gas-phase reaction InH3(NH2Me) → InH3 + MeNH2 by PBE0-D3(BJ) (remark: this method missed its lab check) -> bond dissociation enthalpy, ΔH_298 82.8 kJ/mol, reaction entropy at 298 K and 1 bar 131 J/(mol K)
diamond cubic Si in Fd-3m, Sb on Si's site, charge +1, no free-carrier scattering by r2SCAN + T-matrix and Boltzmann transport (remark: this method missed its lab check on dopants that give free carriers) -> phononic thermal conductivity at 300 K with 1 × 10¹⁷ defects per cubic centimeter 164 W m⁻¹ K⁻¹, phonon thermal conductivity at 300 K and a defect density of 1 × 10¹⁸ cm⁻³ 158 W m⁻¹ K⁻¹, κ_ph (T = 300 K, n_def = 1 × 10¹⁹ cm⁻³) 133 W m⁻¹ K⁻¹, lattice thermal conductivity at 300 K for a defect concentration of 1 × 10²⁰ cm⁻³ 75.0 W m⁻¹ K⁻¹, phonon heat conductivity for 1 × 10²¹ defects per cubic centimeter at 300 K 25.1 W m⁻¹ K⁻¹
[Fe(C4H4O6)(H2O)3] (solvent: water), octahedral, quintet, ligand bound by 1 alcohol OH and 2 carboxyl O, protonated at alcohol O and coordinated alcohol O; ligand, in any protonation state: L-tartrate by B3LYP-D4/C-PCM with no outer waters -> O–H distance for the bond involving the most positive hydrogen atom 0.971 Å, E_ZPE 431.4 kJ/mol, iron coordination number (CN) 6
amorphous SiO2 with 4.1 OH per nm², band of the symmetric N-C stretch of CH3 bonded to N (mixed with the rock of CH3 bonded to N; one mode per cell) at the reacting site before the step O-H* + O-SiMe2(NMe2)* → (O)2SiMe2* + HNMe2 (earlier: SiMe2(NMe2)2 binds at O-H and loses NMe2 as HNMe2), 1.5 nm² cell by r2SCAN+rVV10 (remark: not checked against measurements; one small patch, and a learned potential made the glass) -> out-of-plane IR intensity per cell 0.0 km/mol
ZrF4(100) in the β phase, reaction Zr(CF3COO)3* + F* → Zr vacancy + ZrF(CF3COO)3(g) at a top Zr atom (originally bonded to 6 F), A = 1.54 nm² per surface cell by rev-vdW-DF2//r2SCAN+rVV10 (remark: not checked against measurements) -> E_des(etch product) 3.51 eV
amorphous MoO3 with 4.1 OH per nm² (a model of molybdenum's native oxide), reaction HfCpCl3 → Hf(C5H5)Cl2* + Cl* (HfCpCl3 = trichloro(cyclopentadienyl)hafnium), 1.46 nm² cell, gas at 10 Pa by transition-state theory on rev-vdW-DF2//r2SCAN+rVV10 (remark: this method missed its lab check on sticking probabilities; from a constrained structure, not a true saddle; one patch of a glass that a learned potential made; the product can fall back, so it assumes a further step that takes 1 s; with estimated vibrations) -> log10(r_net / s⁻¹) per site at 150 °C, competing reactions neglected -4.8, log10(r_net / s⁻¹) per site at 250 °C, competing reactions neglected -6.8, log10(r_net / s⁻¹) per site at 350 °C, competing reactions neglected -8.1, log10(r_net / s⁻¹) per site at 450 °C, competing reactions neglected -9.1
the gas-phase dissociation MoClBr2⁺ → MoBr2 + Cl⁺ by ωB97M-V//ωB97X-D3(BJ) (remark: not checked against measurements) -> E_diss at 0 K 7.96 eV
diamond (C), F(C) defect, charge state +1, free-carrier scattering neglected by r2SCAN + T-matrix and Boltzmann transport (remark: this method missed its lab check on dopants that give free carriers) -> defect concentration n_d that lowers κ_L by 10% at 300 K 1.8e+18 cm⁻³, defect concentration n_d that lowers κ_L by 50% at 300 K 2.6e+19 cm⁻³
the reaction CH3CC* → CH2CC* + H* on Si-terminated CoSi2(111) by rev-vdW-DF2 -> length of the breaking C-H bond in the transition state 1.83 Å, magnitude of the imaginary frequency at the transition state in the rigid-slab approximation 545 cm-1, total net Bader charge of the adsorbed species in the TS geometry -1.82 e, ZPE difference between transition state and initial state -0.18 eV
amorphous 1:2:1 indium-gallium-zinc oxide, Zn atom (bonded to 4 O; to 5 O without the defect; 3.16 Å from the defect) at an O vacancy holding one H (charge +1; as H on metal; the missing O was bonded to 1 In and 2 Ga; nearest metals Ga at 1.9 Å, In at 2.0 Å, Ga at 2.9 Å, In at 3.1 Å and Zn at 3.3 Å) by r²SCAN (remark: not checked against measurements; a learned potential made the glass; includes a lasting rearrangement of the glass; without the cell's charged background, about 0.2 eV higher per unit of positive charge; with the core hole its sign may differ) -> ΔE_B(Zn 1s, initial state) with respect to the pristine-film Zn average 0.43 eV, initial-state chemical shift of the Zn 1s XPS binding energy from the same atom's defect-free value 0.41 eV
tetragonal perovskite PbTiO3, Y(Ti) defect, under the most favourable growth conditions for the dopant, Δμ_Y = -8.22 eV and Δμ_Ti = -8.05 eV relative to the elemental phases by r2SCAN with HSE06 band edges (remark: not checked against measurements) -> defect formation energy ΔH_D,q (q = -1, E_F = E_V) 2.01 eV, ΔH_f (E_F = E_VBM + E_g/2) 0.48 eV
gaseous CHBr, name: bromomethylene by binary-encounter-Bethe (BEB) theory on Hartree-Fock orbitals with an ωB97M-V threshold (remark: not checked against measurements; a ground state's spin is unsure) -> total electron ionization cross section at 70 eV 6.31 Å², total electron ionization cross section at 100 eV 5.98 Å², total electron ionization cross section at 200 eV 4.55 Å², total electron ionization cross section at 500 eV 2.58 Å², total electron ionization cross section at 1000 eV 1.54 Å²
aqueous cleavage of the Si-O bond of Si(OSi(OH)3)(OH)2-OSi(OH)3 (a cluster model of SiO2) by water, associative route in pure H₂O, 3 explicit waters in addition to the reactants by ωB97M-V/SMD//B3LYP-D4 (remark: this method missed its lab check; a structure keeps a stray imaginary mode) -> electronic energy of the third transition state (Si–O bond breaking) with respect to the separated reactants 9.7 kJ/mol
a-InZnO (In:Zn = 2:1), O atom (bonded to 2 In and 2 Zn; 3.51 Å from the defect) at interstitial H (charge +1; as a hydroxyl; nearest metals Zn at 2.4 Å, In at 2.7 Å, In at 2.7 Å, Zn at 2.8 Å and In at 2.9 Å) by HSE06 on r2SCAN geometries (remark: such values missed their lab check; a learned potential made the glass; includes a lasting rearrangement of the glass; the sign means little, as η is near 1) -> C_Q(¹⁷O) 3.34 MHz
SiO2/strained-Si0.75Ge0.25(001) (in-plane lattice constant of Si), interstitial H (charge -1; 0.7 Å into the amorphous SiO2 from the interface; nearest its centre are H at 0.0 Å, Si at 1.5 Å and O at 2.3 Å) in a stack by PBEsol on HSE06 geometries (remark: atoms' shifts narrowly missed their lab check; one small model of the interface; the alloy is an ordered stand-in) -> defect-induced Si 2p BE shift in the initial-state approximation (one atom, 1.5 Å from the defect center) -0.78 eV, defect-induced initial-state O 1s binding-energy shift averaged over 2 atoms 2.3 Å from the defect center -0.77 eV, defect-induced initial-state O 1s binding-energy shift averaged over 2 atoms 2.7 Å from the defect center -0.39 eV, defect-induced Si 2p BE shift in the initial-state approximation (one atom, 2.7 Å from the defect center) -0.32 eV, defect-induced initial-state O 1s binding-energy shift averaged over 2 atoms 2.8 Å from the defect center -0.38 eV, change in Si 2p binding energy on introducing the defect (initial-state model, single atom, lower in value of 2 kinds of site 2.8 Å from the defect centre) -0.52 eV
the second intermediate in the aqueous cleavage of the Si-N bond of Si(NH2)(OH)2-NH2 (a cluster model of silicon nitride) by water, 3 further explicit waters, in pure water, associative path; at this point: adduct by B3LYP-D4/C-PCM -> Si–N distance to the leaving group 1.951 Å
gas-phase reaction e + SOF3 → SF3 + O⁺ + 2e by r2SCAN-D4//ωB97X-D3(BJ) (remark: not checked against measurements) -> thermochemical onset at 0 K 17.91 eV
O-doped wurtzite AlN with O on 6.25% of anion sites and charge-compensating vacancies on 2.08% of cation sites, unstressed, Al47N45O3 simulation cell, polarization switching of 48 f.u. along the lowest unconstrained path identified by r2SCAN+rVV10 -> V‡ per cation site 21.09 Å³, axial ratio c/a of the saddle-point configuration 1.611, calculated VBM–CBM gap (at the transition state) 4.08 eV
β-Si3N4(0001) with 6.0 NH2 and 6.0 NH per nm², etch step (*N)2SiF2 + H2O(g) → (*N)SiF2(OH) + *NH (H2O breaking the Si-N back bond; once the site has reacted with 1 HF; the site also has a dative bond to *NH2), 1.50 nm² cell by RPBE//r2SCAN+rVV10 (remark: r2SCAN+rVV10 missed its lab check on barriers; a higher saddle may lie on the way) -> E(TS) − E(adsorbed state) 1.35 eV, transition-state energy relative to the separated reactants 1.20 eV, reverse activation energy 1.31 eV
F⁻-induced Si–O bond scission in the SiO2 model cluster Si(OSiH3)2F-OSiH3 in water, microsolvated by 3 extra waters, 1 mol/L etchant, associative route by ωB97M-V/SMD//B3LYP-D4 (remark: this method missed its lab check) -> relative electronic energy of the pre-reactive complex (separated reactants set to zero) -50.5 kJ/mol, electronic energy change from the separated reactants to the first transition state (forming the Si-F bond) -53.6 kJ/mol, first-intermediate (adduct) electronic energy relative to the free reactants -78.2 kJ/mol, electronic energy change from the separated reactants to the second transition state, in which a new Si–O bond is formed -50.8 kJ/mol, electronic energy ΔE of intermediate 2 (adduct) referenced to the free reactants -60.9 kJ/mol, electronic energy change from the separate reactants to transition state 3 (3 hydrogen transfers) -8.9 kJ/mol
amorphous Al2O3 with 7.2 OH per 100 Å² of surface, MoCl5 adsorbed on a full inhibitor layer of butanoic acid (bound by nPrCOOH + OH* → C4H7O2* + H2O; 4.5 per nm²), less one molecule per cell,, in-plane cell area 1.11 nm², pressure of the gas 10 Pa by transition-state theory on rev-vdW-DF2//r2SCAN+rVV10 (remark: not checked against measurements; one patch of a glass that a learned potential made; the reference layer relaxed to a lower form; the slab has a lower form; with estimated vibrations) -> log10 θ_eq of the intact molecule at 400 °C, neglecting reactions -4.1
amorphous 2:1:2 indium-gallium-zinc oxide, O atom (bonded to 2 In, 1 Ga and 1 Zn; 3.16 Å from the defect) at an O vacancy (charge 0; the missing O was bonded to 1 In and 3 Zn; nearest metals Zn at 1.5 Å, Zn at 1.6 Å, In at 2.0 Å, Zn at 3.1 Å and Ga at 3.6 Å) by r²SCAN (remark: not checked against measurements; a learned potential made the glass; with the core hole its sign may differ) -> ΔE_B(O 1s, initial state) with respect to the pristine-film O average 0.34 eV, initial-state chemical shift of the O 1s XPS binding energy from the same atom's defect-free value -0.08 eV
Σ65 (11 3 0)[001] symmetric tilt grain boundary in bcc Mo by r²SCAN -> shortest Mo-Mo contact 2.49 Å
the reaction CH2C* → CH2* + C* on Si-terminated Mo5Si3(110) by optB88-vdW//rev-vdW-DF2 (remark: not checked against measurements) -> reaction energy at infinite separation of the adsorbed species 0.78 eV